First-principles data

Crystal, Symmetry, System, Method, Remark, Average distance between the defect Si atom and 3 neighboring O atoms [angstrom]
monoclinic HfO2, P21/c, "La on Hf's site next to Si on Hf's site, charge -1, C1 symmetry", PBEsol at r2SCAN's lattice, the structure may be metastable in r2SCAN, 1.666